First-principles data

compound, space group, theory, result
RhSrAsF, "P4/nmm, no. 129", r2SCAN, strontium electric field gradient (Vzz) -0.31 ×10²¹ V/m²; η of the EFG at Sr 0.00; magnitude of e²qQ/h at the Sr site 2.27 MHz; highest Sr NQR frequency 0.379 MHz; rhodium electric field gradient (Vzz) 1.18 ×10²¹ V/m²; η of the EFG at Rh 0.00
Al₂GaAg₅, "Immm, no. 71", r2SCAN, gallium electric field gradient (Vzz) -4.52 ×10²¹ V/m²; η of the EFG at Ga 0.73; magnitude of e²qQ/h at the Ga site 18.7 MHz; highest Ga NQR frequency 10.1 MHz; aluminum electric field gradient (Vzz) -1.13 ×10²¹ V/m²; η of the EFG at Al 0.80